Computed values

Au7Li (110) surface in Fm-3m by r2SCAN meta-GGA -> surface energy 0.99 J/m2
Pb2BaSi3O9 (10-1) surface in C2/c by r2SCAN meta-GGA -> surface energy 0.42 J/m2
GaIn8Ag3 (010) surface in C2 by r2SCAN meta-GGA -> surface energy 0.64 J/m2
LiCuFeSnS4 in I-4, (112) surface by r2SCAN meta-GGA (remark: may be polar) -> surface energy 0.52 J/m2
AlYSeS2 (101) surface in Pnma by r2SCAN+rVV10 -> surface energy 0.77 J/m2
BiKO2 (110) surface in C2/c by r2SCAN+rVV10 -> surface energy 0.42 J/m2
SiBCP (11-20) surface in R3m by r2SCAN meta-GGA -> surface energy 2.23 J/m2
Pt5Ba (21-30) surface in P6/mmm by r2SCAN meta-GGA -> surface energy 1.49 J/m2
SbSiSe3 (001) surface in P21/c by r2SCAN+rVV10 -> surface energy 0.24 J/m2
Cd2GaAsS2 in Cmc21, (010) surface by r2SCAN+rVV10 -> surface energy 0.57 J/m2
GaScMnS4 (121) surface in Pnma by r2SCAN meta-GGA -> surface energy 0.57 J/m2
NF3 in P213, (111) surface by r2SCAN+rVV10 -> surface energy 0.07 J/m2